Computed values

formula	symmetry	case	method	calculated band gap [eV]
hexagonal Mg-Zr-Al compound MgZrAl	#189	(10$\bar{1}$0) slab, film 20.4 angstroms in thickness	GGA-PBEsol	0.00
orthorhombic Nb-Ta-W compound NbTa$_6$W$_2$	#71	-	GGA-PBEsol	0.00
CdHgOSe	Pca21	(100) surface, 10.0 Å film	HSE12s+SOC	1.11
tetragonal ordered Cd$_{0.4}$Zn$_{0.6}$Se	#119	(100) slab, film 4.1 angstroms in thickness	GGA-PBEsol	1.97
trigonal cadmium antimonide (CdSb$_2$)	#164	(0001) slab, film 5.5 angstroms in thickness	HSE	0.00
trigonal cesium thallium telluride (CsTlTe)	#156	(11$\bar{2}$0) slab, film 14.9 angstroms in thickness	HSE	1.52
monoclinic CaPSe$_3$	#14	(100) slab, film 11.3 angstroms in thickness	GGA-PBEsol	1.98
monoclinic zirconium sulfide (Zr$_5$S$_2$)	#15	-	HSE	0.00